First-principles data

Task: estimate the HSE06 hybrid DFT result for an N vacancy near the interface of SiO2 on the polar faces of Al0.25Ga0.75N (3.2 Å into the Al0.25Ga0.75N from interface 2, the N face, (000-1), of Al0.25Ga0.75N against SiO2, at a site bonded to 2 Al + 2 Ga) (remark: one site in one model; includes a wider rearrangement of the stack; not converged with the cell's size; this method missed its lab check).
Answer: vertical level above valence band of Al0.25Ga0.75N (charge 0 to +1) 2.63 eV, relaxation energy after the vertical transition (charge 0 to +1) 0.99 eV and mass-weighted displacement ΔQ between the charge states (+1/0) 5.3 amu^½ Å